Task: estimate the r2SCAN meta-GGA result for the (001) surface plane of orthorhombic Ag-Al compound AgAl (space group Pmmn) (14.2 Å thick film).
Answer: vacuum work function 4.0 eV

Q: What does r2SCAN+rVV10 give for a neutral Si-on-Nb antisite in NbSi4C5 (space group I-4m2) (50-atom cell, from the pure elements) (remark: doubtful: the cells may differ in a second way, such as a distortion that only some of them made, so their differences needn't come from the stated change)?
A: The formation enthalpy is -1.7 eV.

Q: What does PBEsol+DMFT give for neutral antisite molybdenum on the selenium sublattice (Mo$_\text{Se}$) in trigonal NbMoSeTe$_3$ (space group P3m1) (24 atoms per supercell)?
A: The maximum PM-phase persistent d-shell moment is 0.132 Bohr magnetons and the maximum instantaneous local moment of a d shell is 1.830 Bohr magnetons.

Q: What does rVV10 give for monoclinic SnSe$_5$ (tin selenide) (space group C2/m)?
A: The bulk elastic modulus is 35 GPa.

Task: estimate the r2SCAN meta-GGA result for the neutral ruthenium vacancy (V$_\text{Ru}$) in tetragonal Hf$_2$RuGe$_2$ (hafnium ruthenium germanide) (space group P4/mbm) (30 atoms per supercell).
Answer: average outward breathing displacement of the defect's nearest neighbours -0.065 Å and maximum host-atom displacement 0.153 Å

Task: estimate the r2SCAN+rVV10 result for cubic Mg-Hf-Ni-Zn compound MgHfNiZn (space group F$\bar{4}$3m).
Answer: volume per atom 16 Å³/atom

Q: What does rev-vdW-DF2 give for arsenic at the selenium position (As$_\text{Se}$) (site 2 of 5) in trigonal Sn$_4$S$_3$Se$_5$ (space group P3m1) (1 out of 15) (remark: doubtful)?
A: The ΔE$_{sub}$ is 1.5 eV.

Task: estimate the r2SCAN meta-GGA result for the (11$\bar{2}$0) surface plane of trigonal RbCoBiCl$_6$ (rubidium cobalt bismuth chloride) (space group P312) (13.4 Å thick film).
Answer: magnetic moment per atom 0.3 Bohr magnetons per atom